Within PET-MAD-S 1.6 (machine-learned potential), CsHgTlCl6 in P312, trigonal is found to have an energy of formation of -1.20 eV/atom. Mo4Rh8Co3Ru in Cm was studied in r2SCAN, where its energy of formation equals -0.16 eV/atom. Pb3Cd3SSe5 in P3m1, trigonal was studied in HSE06, where its energy of formation equals -0.59 eV/atom. Ru7Ni3 in C2/m was studied in r2SCAN (remark: doubtful: it includes the strain energy of another functional's geometry), where its energy of formation equals 0.18 eV/atom. Ag2HfWO6 in Fm-3m, cubic was studied in r2SCAN, where its energy of formation equals -2.12 eV/atom. CuVF6 in R-3 was studied in HSE06, where its energy of formation equals -2.44 eV/atom. Within PBEsol, BaSr2Zn4 in Immm, orthorhombic is found to have an energy of formation of -0.16 eV/atom. Pd2AuNiSn4 in P-3m1, trigonal was studied in PBEsol, where its energy of formation equals -0.40 eV/atom. Within HSE06, CoCu15 in P-6m2, hexagonal is found to have an energy of formation of 0.03 eV/atom. In experiments on LaPb2 (phase not stated), the formation enthalpy is -180.8 kJ/mol (direct isoperibol calorimetry). Within HSE06, LaPb2 in Cmmm, orthorhombic (remark: doubtful: it includes the strain energy of another functional's geometry) is found to have an energy of formation of -0.64 eV/atom. MnFe2Si3 in Cmmm was studied in r2SCAN, where its energy of formation equals -0.18 eV/atom. AgLi2InF6 in R3, rhombohedral was studied in PBEsol, where its energy of formation equals -2.35 eV/atom.